Simulation summary

At the r2SCAN+rVV10 level, Ca4Be3SeO4F12 (P-4, tetragonal) shows a shear modulus of elasticity of 47 GPa and a modulus of elasticity in tension of 122 GPa. At the r2SCAN+rVV10 level, BiSnPt2 (P-6m2, hexagonal) shows a shear modulus of elasticity of 39 GPa and a modulus of elasticity in tension of 107 GPa. At the r2SCAN+rVV10 level, monoclinic ZnSiO3 pyroxene shows a shear modulus of elasticity of 55 GPa and a modulus of elasticity in tension of 139 GPa. At the r²SCAN level, Cu3PS4 (P-43m, cubic) shows a shear modulus of elasticity of 35 GPa and a modulus of elasticity in tension of 93 GPa. At the r²SCAN level, Pb4PtIr3O14 (C2/m) shows a shear modulus of elasticity of 84 GPa and a modulus of elasticity in tension of 214 GPa. According to r²SCAN, InPt4Nd (F-43m, cubic) has a shear modulus of elasticity of 53 GPa and a modulus of elasticity in tension of 145 GPa. At the r²SCAN level, Sc5As3Se2 (P-3m1) shows a shear modulus of elasticity of 59 GPa and a modulus of elasticity in tension of 144 GPa. According to r²SCAN, Cu2ZnGeSe2S2 (Pmn21) has a shear modulus of elasticity of 33 GPa and a modulus of elasticity in tension of 87 GPa.